bare Ru(0001) surface, N atom (bonded to 2 C and Hf, and to Ru of the surface; one of 3 alike) of intact adsorbed Hf(NEt2)4, surface coverage 0.63 nm⁻² / RPBE ΔSCF on r2SCAN+rVV10 geometries (remark: its lab check passed, but had no case like this) / N 1s BE (vs. E_F, one-point calibration to experiment) 398.53 eV